{"compound": "Ag2TaNbO6", "space_group": "#123", "method": "SevenNet-0 (machine-learned potential)", "formation energy [eV/atom]": -1.89}